Simulation summary

crystal; case; theory; remark; binding energy of one added Si atom [eV]
fluorite-type CoSi2; Si_i defect; DFT-r2SCAN; with one Co atom pushed out of its site, with the framework broken; -1.43